First-principles data

When one impact of a neutral 15 eV Ar atom on W(110) surface, bare before 14.2 O per nm² were added (incident along the normal, on a line that passes 1.43 Å from O 1.2 Å above the top and 1.75 Å from O 1.2 Å above the top, slab at 0 K, depths below the host's highest atom, negative above it) is calculated with r2SCAN molecular dynamics (remark: one trajectory, not a mean), the substrate kinetic energy Ek at 278.5 fs is 3.07 eV.